Computed values

formula; symmetry; case; theory; remark; E_vac − E_F [eV]
TaNbC₂; P4/nmm; (100)-oriented surface, 9.4 Å film; r2SCAN+SOC; -; 3.87
Cr2As; P4/nmm; (100) surface, 8.7 Å film; MS0; doubtful; 4.20
VSn; -; (10-11) film, about 8 Å thick, with Pb for the outermost Sn; DFT (PBEsol); -; 4.41
Zr4VN4; I4/m; (101) surface, 7.6 Å film; DFT (PBEsol); -; 3.17
RhTeS₂; R-3m; (11-20)-oriented surface, 5.3 Å film; GAM; -; 4.92
Ir8Pt; I4/mmm; (101) surface, 3.5 Å film; DFT (PBEsol); -; 5.23
TiIr₂RhAl₄; R-3m; (11-20)-oriented surface, 8.5 Å film; HISS; "not the ground state; doubtful"; 4.69
RhPt₂; -; (001)-cut slab, about 12 Å thick; HSE06 hybrid DFT; -; 5.59
PdNi4; -; (110) film, about 9 Å thick ({100} on the underlying cubic axes), with Pt for the outermost Pd; HSE06 hybrid DFT; doubtful: the run may have ended in a false, metastable or unconverged electronic or spin state; 4.66
YSc₂Ir₃; P4/mmm; (110)-oriented surface, 9.1 Å film; DFT-LDA; -; 4.22
Na2TcI6; R-3; sheet, 2 layers; DFT-LDA; -; 6.01
Ta3In; P4/mmm; (110) surface, 12.1 Å film; r2SCAN meta-GGA; -; 4.78
Zr₂PtGe; -; (010)-cut slab, about 8 Å thick (on the ordered crystal's own axes); DFT (PBEsol); -; 3.93
SnGeBi₄Te₈; Cm; 2D slab, 2 layers; rev-vdW-DF2; doubtful; 5.34
CaLaPd2As2; P-3m1; (11-20) surface, 4.3 Å film; r2SCAN meta-GGA; -; 4.04
TiRu₆Si₅; Cmmm; (010)-oriented surface, 12.4 Å film; HSE06 hybrid DFT; -; 4.90
Ta₂Se; -; 2D slab; DFT-LDA; -; 3.96
Zr₅Ru₄Cu; P4/mmm; (110)-oriented surface, 4.6 Å film; HSE06 hybrid DFT; -; 3.86
Ta₃Mo₄; I4/mmm; (001)-oriented surface, 11.2 Å film; TASK; -; 3.07
TaMoTe₄; -; substitutional Sb on the Te site (site 2 of 4) in a sheet, 1 in 24; DFT-LDA; doubtful; 5.09
Pt₄S₂Se₃Te₃; -; substitutional Bi on the Te site (site 1 of 3) in a sheet, 1 in 6; r2SCAN+D3(BJ)-ATM; doubtful; 4.65
Hf₃Zr₂Se₁₀; -; substitutional vanadium on the Zr site in a sheet, 1 in 4; DFT (PBEsol); -; 5.40
PtPd3Cu3; R-3; (10-11) surface, 11.0 Å film; r2SCAN meta-GGA; -; 4.89
ScZr₃In₃; -; (0001)-cut slab, about 12 Å thick (on the ordered crystal's own axes), with Ga for the outermost In; DFT (PBEsol); -; 3.87